{"compound": "C₁₀H₁₂O₁₄Y₂", "space_group": "P1̄", "method": "r2SCAN+rVV10 and r2SCAN", "electron Frohlich coupling": 24.6, "hole Frohlich coupling": 8.05, "mean longitudinal polar phonon [meV]": 48}
{"compound": "RuP₂O₇", "space_group": "P1̄", "system": "T = 300 K", "method": "r2SCAN meta-GGA", "frequency below which heat is carried in 100 nm grains (50%) [cm-1]": 90, "frequency below which heat is carried in 100 nm grains (90%) [cm-1]": 232}
{"compound": "TiV₂MoO₆", "space_group": "R3", "method": "r2SCAN+U and HSE06", "elastic constant (C15) [GPa]": 32.5}
{"compound": "tetragonal PbTiO3", "space_group": "P4mm", "method": "r2SCAN meta-GGA", "rms displacement along one axis at 298 K (Pb) [Å]": 0.090, "rms displacement along one axis at 298 K (Ti) [Å]": 0.070, "rms displacement along one axis at 298 K (O) [Å]": 0.092}